First-principles data

At the DFT-r2SCAN level, ScCr2HfS6 (space group R3) shows a Sc 3d PDOS at EF (states/eV/Sc atom) of 0.12, a Cr 3d PDOS at EF (states/eV/Cr atom) of 0.95, a Hf 5d PDOS at EF (states/eV/Hf atom) of 0.27 and a S 3p PDOS at EF (states/eV/S atom) of 0.14.
According to r²SCAN+rVV10 shifted to the HSE06 gap, SrPbSn2Se4 (space group P2/m) has a calculated offset of the absorption onset above the band gap of 0.27 eV, an optical absorption edge at 10 μm⁻¹ (direct transitions only) of 1.63 eV, a direct contribution to the absorption coefficient at 589 nm of 29 per μm and an ideal solar cell efficiency for a 0.5 μm thick absorber with direct absorption only of 14.6 %.